Simulation summary

At the HSE06 hybrid DFT level, Cu on Ti's site in tetragonal SrTiO3 (I4/mcm) (charge -1, spin 1, about C1 symmetry, nucleus: O with 2 Ti at 1.95 to 2.00 Å and 2 Sr at 2.68 to 2.69 Å, 5.84 Å from the atom with the most spin, mean of 2 alike) (remark: some of the distortion may be the host's own) shows a p-orbital spin population in the atom's PAW sphere of 0.009 electrons.
According to optB86b-vdW on r2SCAN geometries, vacancy-assisted aluminum migration in TaB2 (P6/mmm) (replacing tantalum, with a tantalum-site vacancy as its partner) (remark: not checked against measurements) has a solute–vacancy binding enthalpy at 0 K (positive when the pair is bound) of 0.02 eV.
According to PBE0-D3(BJ)/SMD//B3LYP-D4, Si(GeH3)(OH)2–GeH3 + H2O (aqueous Si–Ge cleavage, SiGe cluster model) (pure water, 3 explicit water molecules added, via the associative pathway) (remark: this method missed its lab check; the change with temperature is unreliable; ωB97M-V's barriers for Ge and SiGe are far above those from measured etch rates) has a log₁₀(k_TST/s⁻¹) per bond (pure H₂O, 80 °C) of 0.5 and a log₁₀(k_TST/s⁻¹) per bond (pure H₂O, 160 °C) of 1.0.
According to transition-state theory on HSE06-D3(BJ)//r2SCAN+rVV10, MoOF4 adsorbed on (3 NH2 + 1 NH3) per 4 top Al atoms on AlN(0001) (supercell area 1.00 nm², p_gas = 10 Pa) (remark: not checked against measurements; includes a surface proton's move; the polar slab has an unscreened field) has a log10 θ_mol,eq (fractional, non-reactive) at 250 °C of -4.0.
According to r2SCAN meta-GGA, a zirconium–vacancy defect pair (Zr_Hf–V_O) in baddeleyite-type HfO2 (O site with Hf coordination number 4 and average bond distance 2.20 Å, supercell moment 1 μB for charge +1, 0 μB for charge 0, metastable atomic arrangement for charge +1) (remark: such values missed their lab check) has a lattice relaxation energy in charge state +1, starting from the relaxed structure of charge state 0 of 0.91 eV, a Huang–Rhys factor on the q = +1 potential energy surface, starting from the q = 0 structure of 27, an effective phonon energy ħΩ in charge state +1, along the +1/0 configuration coordinate of 27 meV, a lattice relaxation energy in charge state 0, starting from the relaxed structure of charge state +1 of 0.91 eV, a Huang–Rhys factor on the q = 0 potential energy surface, starting from the q = +1 structure of 26 and an effective phonon energy ħΩ in charge state 0, along the +1/0 configuration coordinate of 27 meV.
At the r2SCAN meta-GGA level, V_O with NH added, near the amorphous HfO2/amorphous InGa3Zn2O8 interface (0.7 Å deep in a-InGa3Zn2O8, measured from interface 1) (remark: one site in one model; the glass itself may hold the carrier; the passivant doesn't stay bonded at the defect; includes a wider rearrangement of the stack; the same calculation in HSE06 missed its lab check) shows a thermodynamic charge-state transition energy (+4/0) measured from the valence band top of amorphous InGa3Zn2O8 of 1.18 eV.
According to r2SCAN on r2SCAN+rVV10 geometries, the adsorbed product of the step O-H* + O-SiMe2(NMe2)* → (O)2SiMe2* + HNMe2 (earlier: SiMe2(NMe2)2 binds at O-H and loses NMe2 as HNMe2) on hydroxylated α-Al2O3(0001), with 15.3 bridging OH per nm² (coverage 0.73 per nm²) (remark: the product may have lower forms) has a vacuum level (VL) shift due to the adsorbate, referenced to the adsorbate-free surface of 0.32 eV.
At the LAK on r2SCAN geometries level, a Zn atom (bonded to 4 O; 3.79 Å from the defect) at interstitial H (charge -1; as H on metal; nearest metals Zn at 1.7 Å, Zn at 1.7 Å, Zn at 1.8 Å, Zn at 2.8 Å and In at 3.2 Å) in a-InZnO (In:Zn = 1:2) (remark: such values missed their lab check; a learned potential made the glass; it may ionize in a larger cell; usually not the lowest form at this charge; the sign means little, as η is near 1) shows a nuclear quadrupole coupling constant C_Q of ⁶⁷Zn of 19.8 MHz.
At the r2SCAN-D4//ωB97X-D3(BJ) level, CoCl⁻ formation by electron attachment to gas-phase CoFCl with loss of a neutral fluorine atom (remark: not checked against measurements) shows an E_th (thermochemical, 0 K) of 3.50 eV.
At the PBEsol ΔSCF on r2SCAN+rVV10 geometries level, an F atom (bonded to W, and to Ti of the surface; one of 4 alike) of intact adsorbed WF6 on clean (100) surface of TiN (at a coverage of 0.86/nm²) (remark: its lab check passed, but had no case like this) shows a F 1s binding energy (referenced to the Fermi level, calibrated to one measured line) of 684.83 eV.
According to DFT-LDA, zinc blende Al0.75Sc0.25N with In on 4.17% of the cation sites (stress-free, one quasi-random Al34Sc12In2N48 cell) (remark: not checked against measurements) has an energy difference from the wurtzite phase, E − E_wurtzite of 92.4 meV per formula unit.
According to r2SCAN+rVV10, Mo(CO)6/Co(0001), clean surface (adsorbed as the whole molecule, 1.19 per square nanometre) (remark: at best metastable, as a reacted form is lower in r2SCAN+rVV10) has a deformation energy of the substrate of 0.40 eV, a deformation energy of the adsorbate of 3.10 eV, an interaction energy (E_int) of the distorted fragments, adsorbate and surface of -5.97 eV and a nonlocal vdW term of the adsorption energy of -0.99 eV.
According to HISS, the N_O defect in a-In-Ga-O (In/Ga = 3/1) (4-fold O site, pre-defect In–O distances 2.15/2.16/2.17/2.21 Å) (remark: a learned potential made the glass; not checked against measurements, and a related check on crystals missed; a single hole may be bound too weakly; one site in one model) has a charge-state transition level (0/-1) under the CBM of 1.65 eV and a charge-state transition level (0/-1) referenced to the VBM of 1.50 eV.
At the r2SCAN meta-GGA level, 1/6[11-2](111) slip in Rh (Fm-3m) (3% out-of-plane tensile strain, with work against the resulting constant stress counted in the energy) shows a slip vector magnitude of 1.552 Å.
According to transition-state theory on optB88-vdW//r2SCAN+rVV10, the reaction [C2H3O2]* + Hf(NEtMe)4 → NEtMe* + [C2H3O2]Hf(NEtMe)3 (Hf(NEtMe)4 = tetrakis(ethylmethylamido)hafnium) at a full inhibitor layer of acetic acid (bound by AcOH + OH* → C2H3O2* + H2O; 3.4 per nm²) on amorphous SiO2 with 4.1 OH per nm² (1.45 nm² cell, gas at 10 Pa) (remark: not checked against measurements; an unconfirmed saddle; one patch of a glass that a learned potential made; the slab has a lower form; with estimated vibrations) has a log10 of the net turnover frequency in s⁻¹ at 150 °C, neglecting competing reactions of -2.2, a log10 of the net turnover frequency in s⁻¹ at 250 °C, neglecting competing reactions of -3.3 and a log10 of the net turnover frequency in s⁻¹ at 350 °C, neglecting competing reactions of -4.0.
At the HSE06 ΔSCF level, an N atom (bonded to 3 Ga at 1.84 Å; 0.0 Å from the defect's centre; 1.0 Å into the GaN from the interface at the N face (000-1) of GaN) at an N dangling bond (backed by three Ga) (charge -1; 1.0 Å into the GaN from the interface at the N face (000-1) of GaN) in a stack of SiO2 on the polar faces of GaN (remark: atoms' shifts narrowly missed their lab check; one small model of the interface) shows a N 1s core-level shift (CLS) from the mean binding energy inside the GaN in the absence of the defect of -1.99 eV.
At the ωB97M-V/SMD//B3LYP-D4 level, the Si–O bond-breaking reaction of water with SiF3-OSiH3 (a cluster mimicking SiO2) promoted by F⁻(aq) (associative attack at 1 molar etchant, with 3 more water molecules included explicitly) (remark: this method missed its lab check) shows a gas-phase electronic contribution to the activation free energy at 25 °C of 29.8 kJ mol⁻¹, a continuum solvation component of the Gibbs free energy barrier at 25 °C of 46.5 kJ mol⁻¹, a zero-point component ΔE_ZPE of the Gibbs activation energy at 25 °C of -11.0 kJ mol⁻¹, a thermal enthalpy contribution to the Gibbs free energy of activation at 25 °C of 1.7 kJ mol⁻¹ and an entropy term (-TΔS) of the free energy barrier at 25 °C of -6.7 kJ mol⁻¹.
According to a mean-field microkinetic model on optB88-vdW//rev-vdW-DF2 (worse than guessing on published processes), Ir thermal ALD on Ir(111) with Ir(Me-amd)(CO)2 precursor and HCOOH co-reactant (doses: 10 Pa for 2 s then 100 Pa for 10 s, with 5 s purges, Me-amd: N,N'-dimethylacetamidinate) (remark: this model missed its lab check; the model has no sink for the precursor's carbon, so any that stays limits growth; unlimited, CVD-like growth from an endless supply of gas, with solid C favoured; not yet steady) has a net Ir loading per cycle at T = 200 °C of 0.55 atoms/nm².
At the ωB97M-V/SMD//B3LYP-D4 level, the cleavage of the Si–O bond by aqueous NH2O⁻ in the Si(OH)2F-OSiH3 cluster model of SiO2 (associative attack at 1 molar etchant, with 3 more water molecules included explicitly) (remark: this method missed its lab check) shows a ΔE_elec of the reactant complex vs. separated reactants of -109.5 kJ mol⁻¹, a TS1 electronic energy relative to the free reactants (Si-O bond forms) of -82.0 kJ mol⁻¹, an E_el(adduct intermediate) − E_el(separated reactants) of -113.0 kJ mol⁻¹, a relative electronic energy of TS2 (Si-O scission, separated reactants as zero) of -50.5 kJ mol⁻¹ and an electronic energy of the exit-channel complex relative to the separated-reactant asymptote of -86.9 kJ mol⁻¹.
According to PBEsol on HSE06 geometries, a hydrogen–hydrogen defect pair (H_i–H_i) in rutile TiO2 (P42/mnm) (charge 0, spin 1, about C1 symmetry, nucleus: O with 3 Ti at 1.88 to 2.03 Å, 2.03 Å from the atom with the most spin) (remark: the sign means little, as η is near 1) has an eQV_zz/h at the ¹⁷O nucleus of 0.90 MHz.
According to harmonic transition-state theory on r2SCAN+rVV10//rev-vdW-DF2, the reaction CNH* → NH* + C* on Ni/Si-terminated NiSi(010) (axes b < a < c) (remark: the same calculation in rev-vdW-DF2 missed its lab check on barriers) has a log10 of the rate constant of the forward reaction in s⁻¹ at 200 °C of 1.4, a log10 of the rate constant of the forward reaction in s⁻¹ at 300 °C of 3.5, a log10 of the rate constant of the forward reaction in s⁻¹ at 400 °C of 4.9 and a log10 of the backward rate constant in site⁻¹ s⁻¹ at 300 °C and unit coverages of -4.8.
At the r2SCAN meta-GGA level, an O atom (neighbours Ga at 1.89 Å (which has 3 O), Ga at 1.97 Å (4 O), In at 2.12 Å (5 O); 2.36 Å from the defect) at an O vacancy (charge +1; the missing O was bonded to 2 In, 1 Ga and 1 Zn; nearest metals Ga at 1.8 Å, Zn at 2.3 Å, In at 2.4 Å, In at 3.1 Å and Ga at 3.7 Å) in InGaZnO4 (amorphous, low density, 5.24 g/cm³) (remark: not checked against measurements; a learned potential made the glass; this form is never the stable one in HSE06) shows a ¹⁷O Fermi contact term of -104 MHz, a ¹⁷O HFC tensor principal value of least magnitude of -93.0 MHz, an oxygen-17 principal hyperfine parameter A of intermediate magnitude of -93.0 MHz and a largest-magnitude principal value of the ¹⁷O hyperfine tensor of -125 MHz.
At the CCSD(T)//ωB97X-D3(BJ) level, electron-impact ion-pair formation from gas-phase ZrCl(NH2)2 yielding ZrCl(NH2)⁺ and NH2⁻ (remark: not checked against measurements) shows an E_th (thermochemical, 0 K) of 10.48 eV.
According to r2SCAN + T-matrix and Boltzmann transport, Zn on Al's site in AlSb (F-43m) (charge -1, no free-carrier scattering, 1e20 defects/cm³) (remark: this method missed its lab check on dopants that give free carriers; the defect's scattering is probably a little low) has an average inverse relaxation time for phonon-defect scattering at 0.5 THz (force-constant change ΔK only) of 0.0031 ns⁻¹, an average inverse relaxation time for phonon-defect scattering at 1 THz (force-constant change ΔK only) of 0.064 ns⁻¹, an average inverse relaxation time for phonon-defect scattering at 1.5 THz (force-constant change ΔK only) of 1.2 ns⁻¹, an average inverse relaxation time for phonon-defect scattering at 2 THz (force-constant change ΔK only) of 8.7 ns⁻¹ and an average inverse relaxation time for phonon-defect scattering at 3 THz (force-constant change ΔK only) of 11 ns⁻¹.